First-principles data

With r²SCAN on HSE06 geometries, we obtain for the N–Sr complex (N_{O}–Sr_{Hf}) in o-hafnium oxide [Pca21, no. 29] (charge 0, spin 1/2, on the O site with 3 Hf at a mean 2.10 Å, about C1 symmetry, nucleus: Hf with 7 O at 1.99 to 2.66 Å and 1 N at 2.17 Å, 2.17 Å from the atom with the most spin) (remark: the electron may be partly the host's own; the isotropic part lacks core polarization) an isotropic ¹⁷⁷Hf hyperfine coupling a of -17.8 MHz and an axial ¹⁷⁷Hf hyperfine coupling b (A∥ = a + 2b) of 0.93 MHz. Calculations on the P–Si complex (P_{Si}–Si_{Hf}) in zircon-type hafnium silicate (charge 0, spin 1/2, about C1 symmetry, nucleus: Hf with 8 O at 2.11 to 2.26 Å, 6.21 Å from the atom with the most spin) with DD-PBE0 on HSE06 geometries (remark: the isotropic part lacks core polarization) yield an isotropic ¹⁷⁷Hf hyperfine coupling a of 2.23 MHz and an axial ¹⁷⁷Hf hyperfine coupling b (A∥ = a + 2b) of 0.12 MHz. With PBEsol on HSE06 geometries, we obtain for the Ge–Hf complex (Ge_{Zr}–Hf_{Zr}) in monoclinic zirconia (charge -1, spin 1/2, about C1 symmetry, nucleus: Hf with 7 O at 2.04 to 2.27 Å, part of the defect, 3.06 Å from the atom with the most spin) (remark: this charge is never the stable one; the isotropic part lacks core polarization) an isotropic ¹⁷⁷Hf hyperfine coupling a of 4.49 MHz and an axial ¹⁷⁷Hf hyperfine coupling b (A∥ = a + 2b) of 0.50 MHz. Calculations on the La–Y complex (La_{Zr}–Y_{Zr}) in HfZrO4 (HZO) [Pc, no. 7] (polar orthorhombic phase, Hf and Zr in alternate (001) planes, charge -1, spin 1/2, about C1 symmetry, nucleus: Hf with 7 O at 2.03 to 2.26 Å, 2.06 Å from the atom with the most spin) with hybrid DFT (HSE06) (remark: this charge is never the stable one; the isotropic part lacks core polarization) yield an isotropic ¹⁷⁷Hf hyperfine coupling a of -25.9 MHz and an axial ¹⁷⁷Hf hyperfine coupling b (A∥ = a + 2b) of -0.78 MHz. Calculations on the Hf–H complex (Hf_{La}–H_{i}) in hexagonal lanthanum oxide [P-3m1, no. 164] (charge -1, spin 1/2, about Cs symmetry, nucleus: Hf with 5 O at 2.05 to 2.12 Å and 1 H at 2.10 Å, part of the defect, 4.13 Å from the atom with the most spin) with hybrid DFT (HSE06) (remark: hardly checked against measurements for such a metal; a lower, rearranged state exists; the cell is far too small for this state; the isotropic part lacks core polarization) yield an isotropic ¹⁷⁷Hf hyperfine coupling a of 11.8 MHz and an axial ¹⁷⁷Hf hyperfine coupling b (A∥ = a + 2b) of 0.34 MHz. With r²SCAN on HSE06 geometries, we obtain for Hf on Ga's site next to Li on Ga's site in beta-Ga2O3 [C2/m] (charge 0, spin 1/2, on the Ga site with 6 O at a mean 2.00 Å and the Ga site with 6 O at a mean 2.00 Å, about C1 symmetry, nucleus: Hf with 6 O at 1.93 to 2.23 Å, part of the defect, 4.73 Å from the atom with the most spin) (remark: the isotropic part lacks core polarization) an isotropic ¹⁷⁷Hf hyperfine coupling a of -0.20 MHz and an axial ¹⁷⁷Hf hyperfine coupling b (A∥ = a + 2b) of 0.04 MHz.